Simulation summary

In6BiSb2Te2Se (C2/m, monoclinic) was studied in LDA (remark: doubtful: it includes the strain energy of another functional's geometry), where its excess enthalpy over a mechanical mixture of C2/m In6Sb3Te2Se and C2/m In6Bi3Te2Se equals -0.452 meV/atom. Within DD-r2SCANH, MgHg2ZnTe2S2 (Fmm2, orthorhombic) is found to have a calculated E_gap of 1.12 eV. MgZnS2 (I-42d, tetragonal) (+3% [110] uniaxial strain) was studied in HISS, where its calculated smallest valence-to-conduction band gap at the same k-point equals 4.376 eV, its energy difference ΔE with respect to the unstrained lattice equals 4.185 meV/atom and its longitudinal stress in uniaxial tension (+) or compression (−) equals 2.112 GPa. Sc2HfIr2 (P-3m1, trigonal) (+0.75% [11-20] uniaxial strain) was studied in HSE12s, where its V/N equals 19.7 Å3/atom. Within HISS, SiGe9 (I-4m2, tetragonal) is found to have a calculated smallest valence-to-conduction band gap at the same k-point of 1.171 eV and a directionally averaged hole effective mass (harmonic mean) of 0.117 m_e. Hf3S5Se (Cm, monoclinic) was studied in rVV10, where its directionally averaged hole effective mass (harmonic mean) equals 0.636 m_e, its polycrystalline shear modulus in the Voigt-Reuss-Hill approximation equals 24.82 GPa, its modulus of elasticity (Hill average) equals 61.27 GPa and its Poisson's ratio (Voigt–Reuss–Hill average) equals 0.234. Within HISS, CaScTaIr2 (I-4m2, tetragonal) is found to have a calculated E_gap of 0.00 eV. In experiments on GeTe2 (amorphous), the optical gap is 0.85 eV (film, as-deposited, 100 nm thick, Tauc plot). GeTe2 (Fdd2) was studied in r2SCAN, where its calculated E_gap equals 0.87 eV. Within HSE06, CsSbTe2 (R3m, rhombohedral) is found to have a calculated smallest valence-to-conduction band gap at the same k-point of 1.650 eV. NiCu2Sn2 (P-6m2, hexagonal) was studied in HSE12, where its V/N equals 16.3 Å3/atom. Within PET-OMat-S (machine-learned potential), AgGaS2 (P3m1) is found to have a Γ-point frequency of the computational cell's topmost phonon branch of 346.3 1/cm. Al6P2AsSb3 (P3m1, trigonal) was studied in PET-OMAD-S (machine-learned potential), where its lowest ω_opt(Γ) (< 0 if imaginary) equals 35.48 1/cm. Within PBEsol, FrPdH (Cmcm, orthorhombic) (remark: doubtful) is found to have a directionally averaged hole effective mass (harmonic mean) of 1.333 m_e. Mo2Si3C5 (R3m, rhombohedral) ((0001)-plane biaxial strain: +2%, cell clamped out of plane) was studied in PET-OMat-S (machine-learned potential) (remark: without LO-TO splitting), where its highest Γ-point phonon frequency equals 788 1/cm. Within PBEsol, Y4Al3GaO12 (P-1, triclinic) is found to have an effective mass of electrons of 0.59 m_e. Zr4P2Se3S (Pm) (-2.25% uniaxial strain along [100], other dimensions held) was studied in rVV10 (remark: without LO-TO splitting), where its highest Γ-point phonon frequency equals 368 1/cm.